crystal & symmetry & theory & n-type weighted mobility μ$_n$(m$_d$*/m$_0$)^(3/2) [cm² V⁻¹ s⁻¹] & electron mobility along the c axis [cm² V⁻¹ s⁻¹] \\
\hline
BaS$_3$ (barium trisulfide) & P$\bar{4}$2$_1$m, #113 & PBEsol, with HSE06's band energies & 32 & 9 \\